Simulation summary

| formula | space group | case | experiment | functional | remark | result |
|---|---|---|---|---|---|---|
| Pt₂Ni₂GeSi₃ | Pm, no. 6 | +2% biaxial strain in the (100) plane | - | PBE | - | atomic volume 14.5 Å³ per atom |
| KSnSb | P63mc | - | - | WC | - | ΔHf -0.33 eV/atom |
| SnSi₇C₈ | Cm, no. 8 | +4.5% shear strain between [001] and [010] | - | LAK | - | effective mass of electrons 0.37 m_e |
| PtNiSi₂ | Pmc2₁, no. 26 | -2.25% biaxial strain in the (001) plane | - | PBEsol | doubtful: it includes the strain energy of another functional's geometry | strain-induced change in total energy 1.336 meV per atom |
| spinel ZnGa₂O₄ | Fd3̄m, no. 227 | - | - | PBEsol | - | Poisson's ratio νH in the Hill approximation 0.309; longitudinal wave velocity of the polycrystalline aggregate 6.938 km s⁻¹; transverse acoustic velocity vT in polycrystalline form 3.649 km s⁻¹; θD^el 557.3 K |
| CsLiO | Cmcm, no. 63 | - | - | HSE06 | - | computed lowest direct band-gap energy E_dir 2.840 eV |
| Sr2PtTeO6 | I4/m | at 6 GPa | - | PET-MAD-S 1.6 (machine-learned potential) | - | atomic volume 13.0 Å³ per atom |
| fcc Al | - | at 4.5 GPa | - | PBE+D3 | - | density of electronic states g(E) within roughly 0.2 eV on either side of the Fermi level 0.354 states/eV per atom; average electron speed at the Fermi level 14.98 10⁵ m/s |
| NiSi | P6₃/mmc, no. 194 | started as NiAs type | - | PW91 | - | density of electronic states g(E) within roughly 0.2 eV on either side of the Fermi level 0.442 states/eV per atom; average electron speed at the Fermi level 6.970 10⁵ m/s |
| Cd2Bi | P6/mmm | - | - | PET-OMat-S (machine-learned potential) | - | ΔHf 0.11 eV/atom |
| Sn₂GeSiO₈ | Pm, no. 6 | +0.5% biaxial strain in the (001) plane | - | HSE06@PBE | - | computed lowest direct band-gap energy E_dir 2.880 eV |
| MgHfO₃ | R3c, no. 161 | - | - | PBEsol | - | static εr 16.5 |
| InScZnO₄ | R3m, no. 160 | - | - | SevenNet-l3i5 (machine-learned potential) | - | lowest zone-centre optic mode frequency (negative when imaginary) 78.63 1/cm |
| CdZnS₂ | P3m1, no. 156 | - | - | PBE+D3(BJ) | - | computed lowest direct band-gap energy E_dir 1.331 eV |
| rock-salt TiN | Fm-3m | - | - | PBEsol | - | density of electronic states g(E) within roughly 0.2 eV on either side of the Fermi level 0.418 states/eV per atom; average electron speed at the Fermi level 7.133 10⁵ m/s |
| MgZnO2 | I41/amd | +1% uniaxial strain along [100] | Mg0.5Zn0.5O (alloy): band gap = 4.5 eV (film, metastable solid solution) | PBEsol | - | computed bandgap energy 1.87 eV |
| Mg3SeTe2 | P3m1 | - | - | r²SCAN | - | directional harmonic mean hole mass ⟨1/mh*⟩⁻¹ 0.508 m_e; isotropic shear modulus μ (Hill approximation) 14.70 GPa; E_VRH 39.33 GPa; elastic constant C11 64.01 GPa; elastic constant C12 29.98 GPa |
| TiMoSi₄ | Amm2, no. 38 | +1.6% uniaxial strain along [100] | - | PBE | - | density of electronic states g(E) within roughly 0.2 eV on either side of the Fermi level 0.611 states/eV per atom; strain-induced change in total energy 2.207 meV per atom; longitudinal stress in uniaxial tension (+) or compression (−) 2.425 GPa |
| In3Ga4AlS8 | P3m1 | - | - | PBE+D3(BJ) | - | ΔHf -0.67 eV/atom |
| cubic antiperovskite Ba₃NAs | - | - | - | PET-OMat-S (machine-learned potential) | without LO-TO splitting | ω_max(Γ) 116 1/cm |
| KSnP | P6₃mc, no. 186 | - | - | PET-OMAD-S+D3(BJ) (machine-learned potential) | - | ΔHf -0.41 eV/atom |
| GaTe | - | two-dimensional (2D) nanosheet | - | HSE06 | - | ionisation energy 5.74 eV |
| Fe₂Co₃Pt | Cmmm, no. 65 | - | - | PBE | - | total magnetic moment per atom 1.86 Bohr magnetons per atom |
| CoSb₂ | Pa3̄, no. 205 | - | - | MACE-MPA-0 (machine-learned potential) | - | atomic volume 20.2 Å³ per atom |